{"compound": "amorphous Ga2O3", "system": "O atom (neighbours Ga at 1.83 Å (which has 3 O), Ga at 1.89 Å (3 O), Ga at 2.01 Å (6 O); 2.16 Å from the defect) at an O vacancy with one H 2.9 Å away (charge 0; as H on metal; the missing O was bonded to 3 Ga; the metals nearest to the vacant site are Ga at 1.4 Å, Ga at 1.8 Å, Ga at 2.6 Å, Ga at 3.4 Å and Ga at 3.5 Å)", "method": "r²SCAN", "remark": "not checked against measurements; a learned potential made the glass; this form is never the stable one in HSE06", "oxygen-17 isotropic hyperfine coupling (HFC) [MHz]": -43.7, "principal ¹⁷O HFCC (smallest in magnitude) [MHz]": -30.0, "intermediate-magnitude principal value of the ¹⁷O hyperfine tensor [MHz]": -30.3, "principal ¹⁷O hyperfine coupling constant of largest magnitude [MHz]": -71.0}